With r²SCAN+rVV10, we obtain for Ag2SbTe3 [Immm] an ε2^inter(0.5 eV) of 41, an ε2^inter(0.75 eV) of 32, an ε2^inter(1 eV) of 33, an ε2^inter(1.25 eV) of 22, an ε2^inter(1.5 eV) of 19 and an ε2^inter(2 eV) of 22.